## amorphous In-Ga-O with In:Ga = 1:5, O atom (bonded to 3 Ga; 2.96 Å from the defect) at an O vacancy (charge 0; the missing O was bonded to 3 Ga; nearest metals Ga at 1.4 Å, Ga at 1.6 Å, Ga at 2.8 Å, Ga at 3.2 Å and Ga at 3.4 Å)
LAK on r2SCAN geometries results
remark: such values missed their lab check; a learned potential made the glass
¹⁷O quadrupolar coupling constant C_Q: 3.78 MHz